Simulation summary

compound & system & theory & remark & result \\
\hline
clean (110) facet of W & reaction [C5H13O2Si]* + Mo(CO)6 → [C5H13O2Si]Mo(CO)5* + CO at a full inhibitor layer of trimethoxy(propyl)silane (bound by Si(nPr)(OMe)3 → SiC5H13O2* + CH2O* + ½ H2; 2.0 per nm²), simulation cell cross-section 1.48 nm² & r2SCAN+rVV10 & an unconfirmed saddle & Mo–O distance of the forming or breaking bond in the activated complex 3.28 Å; Mo–C distance of the forming or breaking bond in the activated complex 3.20 Å \\
clean (0001) facet of Co & reaction MoO2Cl2 → MoOCl2* + O* at a full inhibitor layer of (dimethylamino)trimethylsilane (bound by SiMe3(NMe2) → SiC5H14N* + ½ H2; 2.0 per nm²), simulation cell cross-section 1.47 nm² & r2SCAN+rVV10 & its electronic state is in doubt & Mo–O distance of the forming or breaking bond in the activated complex 2.88 Å; Mo–Co distance of the forming or breaking bond in the activated complex 2.41 Å; O–Co distance of the forming or breaking bond in the activated complex 1.88 Å \\
clean (0001) facet of Ru & reaction MoO2Cl2 → MoOCl2* + O* at a full inhibitor layer of butylphosphonic acid (bound by BuPO3H2 → PC4H10O3* + ½ H2; 5.7 per nm²), simulation cell cross-section 1.57 nm² & r2SCAN+rVV10 & an inhibitor lifts off the surface, over an unknown barrier; includes a rearrangement of the surface; other bonds change too; the inhibitors move aside, over an unknown barrier; the reference layer relaxed to a lower form & Mo–O distance of the forming or breaking bond in the activated complex 2.28 Å; Mo–Ru distance of the forming or breaking bond in the activated complex 2.62 Å; O–Ru distance of the forming or breaking bond in the activated complex 2.16 Å \\
amorphous TiO2 with 4.1 OH per nm² & reaction [C2H3O2]* + MoCl5 → Cl* + [C2H3O2]MoCl4* at a full inhibitor layer of acetic acid (bound by AcOH + OH* → C2H3O2* + H2O; 4.1 per nm²), less one molecule per cell,, 1.46 nm² cell & r2SCAN+rVV10 & an unconfirmed saddle; one patch of a glass that a learned potential made; other bonds change too & Mo–O distance of the forming or breaking bond in the activated complex 2.23 Å; Cl–Ti distance of the forming or breaking bond in the activated complex 2.32 Å; Mo–Cl distance of the forming or breaking bond in the activated complex 3.13 Å; O–Ti distance of the forming or breaking bond in the activated complex 2.40 Å \\
amorphous Al2O3 with 7.2 OH per nm² & reaction [C5H7O2]* + MoOCl4 → Cl* + [C5H7O2]MoOCl3* at a full inhibitor layer of acetylacetone (enol) (bound by Hacac + OH* → C5H7O2* + H2O; 3.6 per nm²), 1.11 nm² cell & r2SCAN+rVV10 & an unconfirmed saddle; one patch of a glass that a learned potential made; the slab has a lower form & Mo–O distance of the forming or breaking bond in the activated complex 2.59 Å; Cl–Al distance of the forming or breaking bond in the activated complex 2.78 Å; Mo–Cl distance of the forming or breaking bond in the activated complex 2.40 Å; O–Al distance of the forming or breaking bond in the activated complex 2.17 Å \\
amorphous SiO$_2$ with 4.1×10¹⁴ OH/cm² & reaction [C2H5O]* + MoF6 → F* + [C2H5O]MoF5 at a full inhibitor layer of ethanol (bound by EtOH + OH* → C2H5O* + H2O; 3.4 per nm²), less one molecule per cell,, simulation cell cross-section 1.45 nm² & r2SCAN+rVV10 & one patch of a glass that a learned potential made; the slab has a lower form & Mo–O distance of the forming or breaking bond in the activated complex 2.12 Å; F–Si distance of the forming or breaking bond in the activated complex 1.95 Å; Mo–F distance of the forming or breaking bond in the activated complex 2.05 Å; O–Si distance of the forming or breaking bond in the activated complex 1.82 Å \\
amorphous Si3N4 with 4.3 NH2 and 4.3 NH per nm² & reaction [C5H7O2]* + MoO2Cl2 → Cl* + [C5H7O2]MoO2Cl at a full inhibitor layer of acetylacetone (enol) (bound by Hacac + NH2* → C5H7O2* + NH3; 3.4 per nm²), less one molecule per cell,, 1.16 nm² cell & r2SCAN+rVV10 & one patch of a glass that a learned potential made; the slab has a lower form & Mo–O distance of the forming or breaking bond in the activated complex 2.22 Å; Cl–Si distance of the forming or breaking bond in the activated complex 2.59 Å; Mo–Cl distance of the forming or breaking bond in the activated complex 2.56 Å; O–Si distance of the forming or breaking bond in the activated complex 2.16 Å \\
bare Mo(110) & reaction MoO2Cl2 → MoOCl2* + O* at a full inhibitor layer of N,N-dimethylaniline (bound by PhNMe2 → C8H10N* + ½ H2; 2.0 per nm²), 1.54 nm² cell & r2SCAN+rVV10 & an unconfirmed saddle & shorter reacting Mo–O bond distance at the saddle point 1.99 Å; longer reacting Mo–O bond distance at the saddle point 3.20 Å \\
amorphous InGaZnO$_4$ with 6.9×10¹⁴ OH/cm² & reaction MoO2Cl2 → MoO2Cl* + Cl* at a full inhibitor layer of aniline (bound by aniline + OH* → C6H6N* + H2O; 4.3 per nm²), simulation cell cross-section 1.16 nm² & r2SCAN+rVV10 & an unconfirmed saddle; one patch of a glass that a learned potential made; the slab has a lower form & Mo–O distance of the forming or breaking bond in the activated complex 1.93 Å; Cl–Zn distance of the forming or breaking bond in the activated complex 2.33 Å; Mo–Cl distance of the forming or breaking bond in the activated complex 2.69 Å; O–Zn distance of the forming or breaking bond in the activated complex 2.25 Å \\
TiN (100), bare & reaction [CHO2]* + MoO2Cl2 → Cl* + [CHO2]MoO2Cl* at a full inhibitor layer of HCOOH (bound by HCOOH → CHO2* + ½ H2; 5.6 per nm²), less one molecule per cell,, simulation cell cross-section 1.78 nm² & r2SCAN+rVV10 & - & Mo–O distance of the forming or breaking bond in the activated complex 2.07 Å; Cl–Ti distance of the forming or breaking bond in the activated complex 3.26 Å; Mo–Cl distance of the forming or breaking bond in the activated complex 2.35 Å; O–Ti distance of the forming or breaking bond in the activated complex 3.59 Å \\
amorphous Ta2O5 with 4.7 OH per nm² & reaction [C2H3O2]* + MoCl5 → Cl* + [C2H3O2]MoCl4* at a full inhibitor layer of acetic acid (bound by AcOH + OH* → C2H3O2* + H2O; 3.9 per nm²), less one molecule per cell,, 1.27 nm² cell & r2SCAN+rVV10 & an unconfirmed saddle; one patch of a glass that a learned potential made; other bonds change too; the slab has a lower form & Mo–O distance of the forming or breaking bond in the activated complex 2.67 Å; Cl–Ta distance of the forming or breaking bond in the activated complex 3.98 Å; Mo–Cl distance of the forming or breaking bond in the activated complex 2.22 Å; O–Ta distance of the forming or breaking bond in the activated complex 2.19 Å \\
amorphous WO$_3$, OH coverage 4.1 nm⁻² (native WOx model) & reaction MoCl5 → MoCl4* + Cl* at a full inhibitor layer of bis(dimethylamino)dimethylsilane (bound by SiMe2(NMe2)2 + 2 H* → SiC4H13N* + C2H7N; 2.0 per nm²), less one molecule per cell,, simulation cell cross-section 1.46 nm² & r2SCAN+rVV10 & an unconfirmed saddle; one patch of a glass that a learned potential made & Mo–O distance of the forming or breaking bond in the activated complex 1.99 Å; Cl–W distance of the forming or breaking bond in the activated complex 3.04 Å; Mo–Cl distance of the forming or breaking bond in the activated complex 2.43 Å; O–W distance of the forming or breaking bond in the activated complex 1.84 Å \\